First-principles data

Calculations on the reaction 1/2 Cl2(g) → Cl(surface) on Cl-covered Ru(101̄0) at a coverage of 17.4 Cl atoms/nm², starting from the clean surface (simulation cell with a 0.92 nm² cross-section parallel to the surface) with r²SCAN+rVV10 (remark: this method missed its lab check; a rebuilt layer, which a real surface needn't reach; its electronic state is in doubt; r2SCAN+rVV10's magnetism here may be an artefact) yield a cumulative average reaction energy up to this coverage, starting from zero of -1.59 eV and a mean energy change of the reaction on going from 13.1 nm⁻² to this coverage of -0.57 eV.

With DD-PBE0 on HSE06 geometries, we obtain for a complex of fluorine substituting for carbon and vanadium substituting for silicon in 4H-silicon carbide (P6₃mc) (4H polytype, charge +3, spin 1/2, on the quasi-cubic site of C and the quasi-cubic site of Si, about C1 symmetry, nucleus: Si with 4 C at 1.85 to 1.95 Å and 1 V at 2.58 Å, 2.58 Å from the atom with the most spin) (remark: the isotropic part lacks core polarization) an isotropic HFCC of ²⁹Si of -14.3 MHz and an axial component b of the ²⁹Si hyperfine tensor (A∥ = a + 2b) of 0.47 MHz.

With DFT (r2SCAN), we obtain for a complex of nitrogen substituting for sulfur and tungsten substituting for molybdenum in molybdenite (molybdenum disulfide) (P6₃/mmc) (2H polytype, at the measured lattice, charge -1, atom: N with 1 W at 2.01 Å and 2 Mo at 2.03 Å, part of the defect) a net Bader charge on N in the ground state of -1.16 e.

With DFT (r2SCAN), we obtain for lead diffusion in bulk face-centered cubic rhodium (remark: this method missed its lab check) a relative stability of substitutional Pb (energy above the lowest-energy Pb state there) of 0.00 eV and an energy of the Pb_Rh–V_Rh pair relative to the most stable Pb state there of 1.30 eV.